Simulation summary

Crystal	Symmetry	Theory	Remark	Result
α-MoSi2	I4/mmm	rev-vdW-DF2	not checked against measurements	temperature-dependent free energy of formation evaluated at 200 °C in the harmonic approximation -0.437 eV/atom; temperature-dependent free energy of formation evaluated at 300 °C in the harmonic approximation -0.435 eV/atom; temperature-dependent free energy of formation evaluated at 400 °C in the harmonic approximation -0.433 eV/atom
Ta2P	Pnnm	r2SCAN+rVV10//rev-vdW-DF2	not checked against measurements	ΔG<sub>f</sub>(200 °C) in the harmonic approximation, relative to solid Ta and black P -0.804 eV/atom; ΔG<sub>f</sub>(300 °C) in the harmonic approximation, relative to solid Ta and black P -0.798 eV/atom; ΔG<sub>f</sub>(400 °C) in the harmonic approximation, relative to solid Ta and black P -0.792 eV/atom
hexagonal niobium disilicide	-	rev-vdW-DF2	not checked against measurements	temperature-dependent free energy of formation evaluated at 200 °C in the harmonic approximation -0.506 eV/atom; temperature-dependent free energy of formation evaluated at 300 °C in the harmonic approximation -0.503 eV/atom; temperature-dependent free energy of formation evaluated at 400 °C in the harmonic approximation -0.500 eV/atom
MoAl12	Im-3	rev-vdW-DF2	not checked against measurements	temperature-dependent free energy of formation evaluated at 200 °C in the harmonic approximation -0.111 eV/atom; temperature-dependent free energy of formation evaluated at 300 °C in the harmonic approximation -0.109 eV/atom; temperature-dependent free energy of formation evaluated at 400 °C in the harmonic approximation -0.107 eV/atom
Ta<sub>5</sub>P<sub>3</sub>	Pnma, No. 62	r2SCAN+rVV10//rev-vdW-DF2	not checked against measurements	ΔG<sub>f</sub>(200 °C) in the harmonic approximation, relative to solid Ta and black P -0.832 eV/atom; ΔG<sub>f</sub>(300 °C) in the harmonic approximation, relative to solid Ta and black P -0.827 eV/atom; ΔG<sub>f</sub>(400 °C) in the harmonic approximation, relative to solid Ta and black P -0.822 eV/atom
alpha-alumina	-	optB88-vdW//rev-vdW-DF2	not checked against measurements	harmonic formation free energy at 200 °C relative to solid Al and gaseous O<sub>2</sub> at 1 bar -3.009 eV/atom; harmonic formation free energy at 300 °C relative to solid Al and gaseous O<sub>2</sub> at 1 bar -2.945 eV/atom; harmonic formation free energy at 400 °C relative to solid Al and gaseous O<sub>2</sub> at 1 bar -2.881 eV/atom
AlB2-type titanium diboride	P6/mmm, No. 191	RPBE//rev-vdW-DF2	not checked against measurements	temperature-dependent free energy of formation evaluated at 200 °C in the harmonic approximation -1.017 eV/atom; temperature-dependent free energy of formation evaluated at 300 °C in the harmonic approximation -1.012 eV/atom; temperature-dependent free energy of formation evaluated at 400 °C in the harmonic approximation -1.007 eV/atom
zinc-blende boron phosphide	-	optB88-vdW//rev-vdW-DF2	not checked against measurements	free energy of formation from the elements (α-rhombohedral boron + black phosphorus) at 200 °C, harmonic approximation -0.427 eV/atom; free energy of formation from the elements (α-rhombohedral boron + black phosphorus) at 300 °C, harmonic approximation -0.422 eV/atom; free energy of formation from the elements (α-rhombohedral boron + black phosphorus) at 400 °C, harmonic approximation -0.417 eV/atom
NbZn<sub>16</sub>	Cmcm, No. 63	optB88-vdW//rev-vdW-DF2	not checked against measurements	temperature-dependent free energy of formation evaluated at 200 °C in the harmonic approximation -0.022 eV/atom; temperature-dependent free energy of formation evaluated at 300 °C in the harmonic approximation -0.019 eV/atom; temperature-dependent free energy of formation evaluated at 400 °C in the harmonic approximation -0.017 eV/atom
molybdenum tetraphosphide (MoP<sub>4</sub>)	C2/c, No. 15	r2SCAN+rVV10//rev-vdW-DF2	not checked against measurements	ΔG<sub>f</sub>(200 °C) in the harmonic approximation, relative to solid Mo and black P -0.380 eV/atom; ΔG<sub>f</sub>(300 °C) in the harmonic approximation, relative to solid Mo and black P -0.374 eV/atom; ΔG<sub>f</sub>(400 °C) in the harmonic approximation, relative to solid Mo and black P -0.368 eV/atom
Zr3Al	Pm-3m	rev-vdW-DF2	not checked against measurements	temperature-dependent free energy of formation evaluated at 200 °C in the harmonic approximation -0.295 eV/atom; temperature-dependent free energy of formation evaluated at 300 °C in the harmonic approximation -0.292 eV/atom; temperature-dependent free energy of formation evaluated at 400 °C in the harmonic approximation -0.289 eV/atom
CaF2-type cobalt disilicide	-	r2SCAN+rVV10//rev-vdW-DF2	not checked against measurements	temperature-dependent free energy of formation evaluated at 200 °C in the harmonic approximation -0.420 eV/atom; temperature-dependent free energy of formation evaluated at 300 °C in the harmonic approximation -0.419 eV/atom; temperature-dependent free energy of formation evaluated at 400 °C in the harmonic approximation -0.418 eV/atom
iridium tetrafluoride (IrF<sub>4</sub>)	Fdd2, No. 43	r2SCAN+rVV10//rev-vdW-DF2	not checked against measurements; open d shells are described poorly without a U	harmonic formation free energy at 200 °C relative to solid Ir and gaseous F<sub>2</sub> at 1 bar -1.266 eV/atom; harmonic formation free energy at 300 °C relative to solid Ir and gaseous F<sub>2</sub> at 1 bar -1.203 eV/atom; harmonic formation free energy at 400 °C relative to solid Ir and gaseous F<sub>2</sub> at 1 bar -1.140 eV/atom
HfBr4	C2/c	RPBE//rev-vdW-DF2	not checked against measurements; has imaginary modes	harmonic formation free energy at 200 °C relative to solid Hf and gaseous Br<sub>2</sub> at 1 bar -1.080 eV/atom; harmonic formation free energy at 300 °C relative to solid Hf and gaseous Br<sub>2</sub> at 1 bar -1.019 eV/atom; harmonic formation free energy at 400 °C relative to solid Hf and gaseous Br<sub>2</sub> at 1 bar -0.960 eV/atom
Cu<sub>4</sub>O<sub>3</sub>	Fddd, No. 70	RPBE//rev-vdW-DF2	not checked against measurements; open d shells are described poorly without a U	harmonic formation free energy at 200 °C relative to solid Cu and gaseous O<sub>2</sub> at 1 bar -0.214 eV/atom; harmonic formation free energy at 300 °C relative to solid Cu and gaseous O<sub>2</sub> at 1 bar -0.177 eV/atom; harmonic formation free energy at 400 °C relative to solid Cu and gaseous O<sub>2</sub> at 1 bar -0.141 eV/atom
trinickel boride (Ni<sub>3</sub>B)	Pnma, No. 62	rev-vdW-DF2	not checked against measurements	temperature-dependent free energy of formation evaluated at 200 °C in the harmonic approximation -0.276 eV/atom; temperature-dependent free energy of formation evaluated at 300 °C in the harmonic approximation -0.278 eV/atom; temperature-dependent free energy of formation evaluated at 400 °C in the harmonic approximation -0.280 eV/atom
vanadium pentafluoride (VF<sub>5</sub>)	Pnma, No. 62	optB88-vdW//rev-vdW-DF2	not checked against measurements; has imaginary modes	harmonic formation free energy at 200 °C relative to solid V and gaseous F<sub>2</sub> at 1 bar -2.518 eV/atom; harmonic formation free energy at 300 °C relative to solid V and gaseous F<sub>2</sub> at 1 bar -2.454 eV/atom; harmonic formation free energy at 400 °C relative to solid V and gaseous F<sub>2</sub> at 1 bar -2.391 eV/atom
aluminum nitride (AlN)	-	r2SCAN+rVV10//rev-vdW-DF2	not checked against measurements	harmonic formation free energy at 200 °C relative to solid Al and gaseous N<sub>2</sub> at 1 bar -1.409 eV/atom; harmonic formation free energy at 300 °C relative to solid Al and gaseous N<sub>2</sub> at 1 bar -1.355 eV/atom; harmonic formation free energy at 400 °C relative to solid Al and gaseous N<sub>2</sub> at 1 bar -1.302 eV/atom
Ta<sub>5</sub>B<sub>6</sub>	Cmmm, No. 65	r2SCAN+rVV10//rev-vdW-DF2	not checked against measurements	temperature-dependent free energy of formation evaluated at 200 °C in the harmonic approximation -0.854 eV/atom; temperature-dependent free energy of formation evaluated at 300 °C in the harmonic approximation -0.851 eV/atom; temperature-dependent free energy of formation evaluated at 400 °C in the harmonic approximation -0.847 eV/atom
nickel bromide (NiBr<sub>2</sub>)	R-3m, No. 166	rev-vdW-DF2	not checked against measurements; open d shells are described poorly without a U	harmonic formation free energy at 200 °C relative to solid Ni and gaseous Br<sub>2</sub> at 1 bar -0.323 eV/atom; harmonic formation free energy at 300 °C relative to solid Ni and gaseous Br<sub>2</sub> at 1 bar -0.271 eV/atom; harmonic formation free energy at 400 °C relative to solid Ni and gaseous Br<sub>2</sub> at 1 bar -0.220 eV/atom
RhF3	R-3c	optB88-vdW//rev-vdW-DF2	not checked against measurements	harmonic formation free energy at 200 °C relative to solid Rh and gaseous F<sub>2</sub> at 1 bar -1.375 eV/atom; harmonic formation free energy at 300 °C relative to solid Rh and gaseous F<sub>2</sub> at 1 bar -1.311 eV/atom; harmonic formation free energy at 400 °C relative to solid Rh and gaseous F<sub>2</sub> at 1 bar -1.249 eV/atom
Pt7Zn12	Pbam	rev-vdW-DF2	not checked against measurements	temperature-dependent free energy of formation evaluated at 200 °C in the harmonic approximation -0.462 eV/atom; temperature-dependent free energy of formation evaluated at 300 °C in the harmonic approximation -0.459 eV/atom; temperature-dependent free energy of formation evaluated at 400 °C in the harmonic approximation -0.457 eV/atom
niobium phosphide (NbP)	I4<sub>1</sub>md, No. 109	rev-vdW-DF2	not checked against measurements	ΔG<sub>f</sub>(200 °C) in the harmonic approximation, relative to solid Nb and black P -0.999 eV/atom; ΔG<sub>f</sub>(300 °C) in the harmonic approximation, relative to solid Nb and black P -0.990 eV/atom; ΔG<sub>f</sub>(400 °C) in the harmonic approximation, relative to solid Nb and black P -0.981 eV/atom
Ta<sub>3</sub>P	P4<sub>2</sub>/nbc, No. 133	r2SCAN+rVV10//rev-vdW-DF2	not checked against measurements	ΔG<sub>f</sub>(200 °C) in the harmonic approximation, relative to solid Ta and black P -0.659 eV/atom; ΔG<sub>f</sub>(300 °C) in the harmonic approximation, relative to solid Ta and black P -0.654 eV/atom; ΔG<sub>f</sub>(400 °C) in the harmonic approximation, relative to solid Ta and black P -0.650 eV/atom